DFT results

crystal	space group	system	theory	remark	surface energy [J/m2]
V4Pt2CN	P-3m1	(10-12) surface	r2SCAN	-	2.3
Co5GaMn6(11-21)	P3m1	-	r2SCAN	-	2.2
Fe5Pt	Cmmm	(130) surface	r2SCAN	-	2.5
Ag2BeGeSe4(211)	I-42m	-	r2SCAN+rVV10	-	0.5
O3Rb2Zr(021)	Pnma	-	r2SCAN+rVV10	-	0.7
Be2Ru(20-21)	P63/mmc	-	r2SCAN	-	2.7
S2Sb5Se5(201)	C2/m	-	r2SCAN+D4	perhaps lowered by a distortion	0.2
defect pyrochlore CsO6W2(111)	-	-	r2SCAN	-	0.7